Computed values

ωB97M-V//ωB97X-D3(BJ) gives gaseous Nb(NtBu)F (name: (tert-butylimido)fluoroniobium) an E(cation//cation) − E(cation//neutral) of -0.24 eV.